Simulation summary

- zinc-blende GeSi (space group F-43m), Ni(i), ordered approximant, zero net defect charge: HSE (remark: rough, as an atom is too loosely held to be harmonic) radial force constant kr between Ni and each of its 3 nearest Si neighbours 3.4 eV/Å², radial force constant kr between Ni and each of its 3 nearest Ge neighbours 3.4 eV/Å²